Calculated properties

LC-ωPBE-D3(BJ)/SMD//B3LYP-D4 run on Ge-Si bond oxidation in SiGe (modeled as a Ge(OH)F₂-SiH₃ cluster) by peracetic acid (PAA) in aqueous solution, stepwise oxidation mechanism, 3 additional explicit waters, etchant concentration 1 mol/L (remark: this method missed its lab check; B3LYP-D4 and ωB97M-V disagree, so the saddle may be misplaced; ωB97M-V's barriers for Ge and SiGe are far above those from measured etch rates) finished: Gibbs energy barrier at 25 °C (largest rise from the reactants or any minimum reached first, even off the path) = 74.1 kJ/mol, log10 of the Eyring rate per bond in s⁻¹ (25 °C, 1 mol/L of etchant) = -0.2
ωB97M-V/SMD//B3LYP-D4 run on the aqueous cleavage of the Ti-N bond of Ti(OH)3-NHTi(OH)3 (a cluster model of the oxidised surface of a nitride of Ti) by OH⁻, 3 further explicit waters, etchant at 1 mol/L, hydrolysis (remark: this method missed its lab check; the metal has fewer neighbors than in many solids, so may react far more easily than its film; the metal may hold too few waters; ωB97M-V's barriers on metals are below measured ones; forms with a further bridge, which can be much lower, were left out) finished: Gibbs energy barrier at 25 °C (largest rise from the reactants or any minimum reached first) = 17.6 kJ/mol, log10 of the Eyring rate per bond in s⁻¹ (25 °C, 1 mol/L of etchant) = 9.7
PBE0-D3(BJ)/SMD//B3LYP-D4 run on cleavage of the Ge–O bond by aqueous F⁻ in the Ge(OH)-OGeOH cluster model of GeO, 3 added explicit waters, c(etchant) = 1 mol/L, along the associative path (remark: this method missed its lab check; counts from a minimum that may not be reached) finished: Gibbs energy barrier at 25 °C (largest rise from the reactants or any minimum reached first, even off the path) = 64.0 kJ/mol, log10 of the Eyring rate per bond in s⁻¹ (25 °C, 1 mol/L of etchant) = 1.6
PBE0-D3(BJ)/SMD//B3LYP-D4 run on cleavage of the Hf–O bond by aqueous F⁻ in the Hf(OH)₃-OHf(OH)₃ cluster model of HfO₂, plus 4 explicit H2O, etchant conc. 1 M, route beginning with attachment of the incoming group to the metal (remark: this method missed its lab check; the metal has fewer neighbors than in many solids, so may react far more easily than its film; the metal may hold too few waters; ωB97M-V's barriers on metals are below measured ones; forms with a further bridge, which can be much lower, were left out) finished: Gibbs energy barrier at 25 °C (largest rise from the reactants or any minimum reached first) = 56.9 kJ/mol, log10 of the Eyring rate per bond in s⁻¹ (25 °C, 1 mol/L of etchant) = 2.8
DLPNO-CCSD(T)/CBS//B3LYP-D4 plus ωB97M-V/SMD solvation run on reaction in which H₂O₂ in water oxidizes the gallium–phosphorus bond of the GaP model cluster Ga(OH)₂(H₂O)-PH₂, stepwise oxidation mechanism, 3 additional explicit waters, etchant concentration 1 mol/L (remark: this method missed its lab check; the metal has fewer neighbors than in many solids, so may react far more easily than its film; the metal may hold too few waters; ωB97M-V's barriers on metals are below measured ones) finished: Gibbs energy barrier at 25 °C (largest rise from the reactants or any minimum reached first) = 83.9 kJ/mol, log10 of the Eyring rate per bond in s⁻¹ (25 °C, 1 mol/L of etchant) = -1.9
PBE0-D3(BJ)/SMD//B3LYP-D4 run on Si–Si bond rupture in aqueous medium with HF₂⁻ as the etching species (silicon represented by the cluster Si(SiH₃)F₂–SiH₃), cluster-continuum, 1 added explicit waters, etchant at 1 M, addition–elimination via an adduct (remark: this method missed its lab check; with so few waters the barrier may be far off) finished: Gibbs energy barrier at 25 °C (largest rise from the reactants or any minimum reached first) = 64.2 kJ/mol, log10 of the Eyring rate per bond in s⁻¹ (25 °C, 1 mol/L of etchant) = 1.5
PBE0-D3(BJ)/SMD//B3LYP-D4 run on Si-N bond breaking in silicon nitride (modeled by the cluster Si(NH₂)₂(OH)-N(SiH₃)₂) by an aqueous F⁻/NH₄⁺ etchant, extra explicit H2O: 3, etchant: 1 mol/L, preassociated, mechanism: associative, path: alternative to lowest found (remark: this method missed its lab check; ωB97M-V's Si-N barriers are far below those from measured etch rates) finished: Gibbs energy barrier at 25 °C (largest rise from the reactants or any minimum reached first) = 83.8 kJ/mol
ωB97M-V/C-PCM//B3LYP-D4 run on cleavage of the In–O bond by aqueous F⁻ in the InCl₂(H₂O)-OIn(OH)₂(H₂O) cluster model of In₂O₃, +3 explicit H₂O, c(etchant) = 1 mol/L, metal first coordinates the entering group, alternative to the most favorable path found (remark: this method missed its lab check; the metal has fewer neighbors than in many solids, so may react far more easily than its film; the metal may hold too few waters; ωB97M-V's barriers on metals are below measured ones; forms with a further bridge, which can be much lower, were left out) finished: Gibbs energy barrier at 25 °C (largest rise from the reactants or any minimum reached first) = 68.1 kJ/mol
ωB97M-V/C-PCM//B3LYP-D4 run on reaction of H₃O⁺(aq) with the GeO model cluster Ge(OH)-OGeOH that hydrolyzes the Ge–O bond, 3 additional explicit water molecules, 1 M etchant, associative pathway, not the lowest path found (remark: this method missed its lab check) finished: Gibbs energy barrier at 25 °C (largest rise from the reactants or any minimum reached first) = 33.5 kJ/mol
r2SCAN-D4/SMD//B3LYP-D4 run on the aqueous cleavage of the Ge-O bond of Ge(GeH3)2(OH)-OGeH3 (a cluster model of germanium's native oxide) by OH⁻, 3 further explicit waters, etchant at 1 mol/L, associative path (remark: this method missed its lab check) finished: Gibbs energy barrier at 25 °C (largest rise from the reactants or any minimum reached first) = 33.3 kJ/mol, log10 of the Eyring rate per bond in s⁻¹ (25 °C, 1 mol/L of etchant) = 7.0
LC-ωPBE-D3(BJ)/SMD//B3LYP-D4 run on the aqueous oxidation of the Ge-Si bond of Ge(OH)-Si at a corner of a ten-atom cage cut from silicon and capped with H, as on a (111) face, with Si elsewhere (a cluster model of SiGe) by peracetic acid, 3 further explicit waters, etchant at 1 mol/L, an alternative to the lowest path found, multistep oxidation (remark: this method missed its lab check; ωB97M-V's barriers for Ge and SiGe are far above those from measured etch rates) finished: Gibbs energy barrier at 25 °C (largest rise from the reactants or any minimum reached first) = 98.9 kJ/mol
PBE0-D3(BJ)/SMD//B3LYP-D4 run on aqueous-phase oxidation of SiF₃-H at the Si-H bond by the ClO⁻ anion, alternative path (not the lowest found) via multi-step oxidation, 3 extra explicit waters, 1 M etchant (remark: this method missed its lab check; rough, as a constrained structure stands in for a saddle; only the oxidant's O transfer was searched, and its Cl transfer may be much faster) finished: Gibbs energy barrier at 25 °C (largest rise from the reactants or any minimum reached first) = 42.9 kJ/mol